- monoclinic zirconium oxide, pair made of a substitutional Sc impurity at the Zr site and a substitutional Cl impurity at the O site, charge -1, spin 1/2, on the O site with 3 Zr at a mean 2.09 Å, about C1 symmetry, nucleus: Zr with 7 O at 2.05 to 2.30 Å, 5.6 Å from the atom with the most spin: r²SCAN on HSE06 geometries (remark: not checked against measurements) C_Q(⁹¹Zr) -25.4 MHz